NiO3Y [P63cm] / r²SCAN+U / Ni-site Vzz -7.13 ×10²¹ V/m² / Ni quadrupolar asymmetry parameter ηQ 0.07 / magnitude of e²qQ/h at the Ni site 27.9 MHz / highest nuclear quadrupole resonance frequency of nickel 14.0 MHz
RuPdAl2 [P4/mmm] / r2SCAN meta-GGA / Ru-site Vzz 4.37 ×10²¹ V/m² / Ru quadrupolar asymmetry parameter ηQ 0.00 / magnitude of e²qQ/h at the Ru site 48.6 MHz / highest nuclear quadrupole resonance frequency of ruthenium 14.6 MHz / Pd-site Vzz -6.57 ×10²¹ V/m² / Pd quadrupolar asymmetry parameter ηQ 0.00